DFT results

crystal & symmetry & functional & calculated band-gap energy [eV] \\
\hline
Mo2Sn30Ge15Si15Sb2 & P1, no. 1 & DFT (r2SCAN) & 0.07 \\